Formula & Symmetry & Case & Method & Remark & Substitution energy E$_{sub}$ [eV] \\
\hline
Al4As3P & P-43m & Pb substituting for Al, 1 in 16 & r2SCAN+D3(BJ) & doubtful: it includes the strain energy of another functional's geometry & 2.41 \\
rhombohedral ordered Si$_{0.5}$Ge$_{0.5}$ & R3m, no. 160 & Al$_\text{Si}$ (next to 1 Ge and 3 Si), +0.5% (0001) biaxial strain ({111} of the parent cubic lattice), 1 out of 16 replaced & r2SCAN & doubtful & 0.55 \\
monoclinic Cd$_{5}$S$_{2}$SeTe$_{2}$ & Cm, no. 8 & P$_\text{S}$ (site 2 of 2), 1-in-6 replacement & PET-OMat-S (machine-learned potential) & - & 1.56 \\
trigonal InGa$_{5}$P$_{6}$ & P3m1, no. 156 & Al$_\text{Ga}$ (site 3 of 5), 1-in-15 replacement & LDA & doubtful: it includes the strain energy of another functional's geometry & -0.46 \\
monoclinic ZrTi$_{2}$H$_{3}$ & Pm, no. 6 & Sn$_\text{Ti}$ (site 2 of 2), 1-in-8 replacement & SevenNet-l3i5 (machine-learned potential) & - & 0.01 \\
TiSTe & - & As substituting for Te in a sheet, 1 in 12 & PET-MAD-S 1.6 (machine-learned potential) & - & 0.80 \\
trigonal ordered Sn$_{0.125}$Ge$_{0.875}$ & P3m1, no. 156 & Al$_\text{Sn}$, 1-in-4 replacement & LDA & - & -0.21 \\
orthorhombic ordered Hf$_{0.5}$Ti$_{0.5}$Si & Pmn2$_{1}$, no. 31 & Al$_\text{Si}$ (next to 3 Hf, 2 Si and 4 Ti), 1-in-16 replacement & PET-MAD-S 1.6 (machine-learned potential) & - & 0.73 \\